Simulation summary

When Sn2Pb3Si3 (Amm2) is calculated with N12, the energy of formation is 0.4 eV per atom.
We ran WC on the Mg-Pt-Ag compound MgPt₆Ag (Fm3̄m) (remark: doubtful) and found that its density of states within about 0.2 eV of the Fermi level is 0.845 states/eV per atom.
We ran GGA-PBEsol on Si₂CN₄ (Aea2) (sheared by +2.25% between the [001] and [100] axes) (remark: without LO-TO splitting) and found that its top optical phonon is 2307 cm⁻¹.
When Sc₆Sn₂N (scandium tin nitride) (Fm3̄m) is calculated with r²SCAN, the volume is 20 Å³ per atom.
When the W-Pt-Cd compound WPtCd (P4/nmm) ((001)-plane biaxial strain: +3%, cell clamped out of plane) is calculated with GGA-PBEsol (remark: without LO-TO splitting), the top optical phonon is 199 cm⁻¹.
We ran r²SCAN on SrCa₄CdTe₆ (strontium calcium cadmium telluride) (C2/m) and found that its energy of formation is -1.7 eV per atom.
We ran BEEF-vdW on Hf4Zr (I4/m) and found that its volume is 23 Å³ per atom.
When CSe₂ (Cmce) (at 6 GPa) is calculated with rVV10, the volume is 21 Å³ per atom.
When the Zr-Pd-Al compound Zr₂PdAl₃ (R3̄m) is calculated with HISS, the calculated band gap is 0.0 eV.
We ran AM05 on the Y-Pd-Zn compound YPd₆Zn (P4/mmm) and found that its volume is 15 Å³ per atom.
We ran AM05 on BiGaO₃ (bismuth gallium oxide) (Cm) and found that its volume is 13 Å³ per atom.
We ran HSE on Hf3TiRh4Sb4 (P-43m) and found that its volume is 20 Å³ per atom.
We ran GGA-PBEsol on Y2PTe (C2/m) and found that its density of states within about 0.4 eV of the Fermi level is 0.347 states/eV per atom.
When Rb₂PdOSe (Imm2) (sheared by +5.4% between the [010] and [001] axes) is calculated with HSE, the calculated band gap is 2.2 eV.
We ran SevenNet-0 (machine-learned potential) on PbRuTeO6 (P312) and found that its bulk modulus is 75 GPa.
We ran HSE on Ga2AlPSb2 (I-4m2) (on the lattice of Ga2AlPAs2) and found that its calculated smallest direct gap is 1.048 eV.
We ran CHGNet 0.3.0 (machine-learned potential) on ScSi (Cmcm) (on the lattice of YSi) (remark: without LO-TO splitting) and found that its top optical phonon is 267 cm⁻¹.
When Hf3Ru2Au (P4/mmm) is calculated with SG4, the density of states within about 0.2 eV of the Fermi level is 0.498 states/eV per atom.
We ran r²SCAN on CsYS₂O₈ (P3̄m1) and found that its density is 3.096 g/cm³, its mean distance to the nearest neighbour is 1.686 Å, its lattice constant a is 5.466 Å, its lattice constant c is 8.580 Å and its mean distance from the Y site to its 6 nearest neighbours is 2.226 Å.
We ran GGA-PBEsol on Ca₃AsBr₃ (Pm3̄m) and found that its volume is 29 Å³ per atom.
When Rb₄AuHCl₂ (P2/m) (same cell size and shape as Cs₄AuHCl₂) is calculated with GGA-PBEsol, the calculated smallest direct gap is 2.270 eV.
When the Ta-V-W compound TaVW₂ (P2/m) is calculated with GGA-PBEsol, the bulk modulus is 260 GPa.
We ran r²SCAN on MgTi5Al2 (Cmmm) and found that its density of states within about 0.4 eV of the Fermi level is 0.998 states/eV per atom, its highest zone-centre vibration of the computed cell is 329.8 cm⁻¹ and its energy of mixing from Ti3Al and Mg3Al in the I4/mmm structure is 45.31 meV/atom.
We ran DFT-LDA on SiGeCl4 (Pmn21) (+1% biaxial strain in the (100) plane) (remark: without LO-TO splitting) and found that its top optical phonon is 607 cm⁻¹.